crystal & case & method & remark & result \\
\hline
α-cristobalite SiO2(101) with 4.9 single silanols per nm² & reaction O-Hf(C5H5)(NMe2)2* + iPrOH → O-Hf(C5H5)(NMe2)(OiPr)* + HNMe2 (co-reactant's ligand exchange; following O-H* + HfCp(NMe2)3 → O-Hf(C5H5)(NMe2)2* + HNMe2; the grafted Hf is bonded to one O of the surface), 1.63 nm² cell & r2SCAN+rVV10 & not checked against measurements & E_ads before reaction (negative = bound) -0.95 eV; reaction energy from separated reactants to separated products, best site found -0.87 eV \\
otherwise H-covered Ge(001) with a (2×1) reconstruction & reaction PH2C(CH3)3(g) → PHC(CH3)3* + H* (dissociative adsorption) at the two atoms of one dimer (bare Ge and bare Ge), 2.56 nm² cell & rev-vdW-DF2//r2SCAN+rVV10 & not checked against measurements & E_ads before reaction (negative = bound) -1.27 eV; reaction energy relative to the separated reactants -1.51 eV \\